r2SCAN+rVV10 gives a shorted capacitor of wurtzite Al0.67Sc0.33N (0001) between V-ended VN(111) electrodes (8 cation planes thick, ordered alloy with zigzag chains of the rarer cation, rock-salt VN strained to fit the film, abrupt single-domain model, at the interface that the polarization points toward) (remark: not checked against measurements; an electrode reconstructed) a 2D density of N(film)···V(electrode) close contacts of 3.6 per nm², a shortest contact distance between film N and electrode V atoms of 2.64 Å, a mean interfacial bond length between film N and electrode V of 2.64 Å, a 2D density of Sc(film)···V(electrode) close contacts of 25.3 per nm², a shortest contact distance between film Sc and electrode V atoms of 2.73 Å and a mean interfacial bond length between film Sc and electrode V of 3.58 Å.